First-principles data

formula  symmetry  system  functional  remark  result
CoNiGe  P-62m  -  GGA-PBEsol  -  formation energy -0.22 eV/atom
AlGaS2Se  Cm  lead-on-aluminum substitution (Pb_{Al}), 1 in 6  r²SCAN  -  substitution energy 2.86 eV
ordered Ta0.25Nb0.75AsSe  C2  -  AM05  doubtful: it includes the strain energy of another functional's geometry  formation energy -0.60 eV/atom
epsilon-FeSi-type nickel monosilicide  -  carbon-on-silicon substitution (C_{Si}), 1 in 16  r²SCAN  -  substitution energy 3.62 eV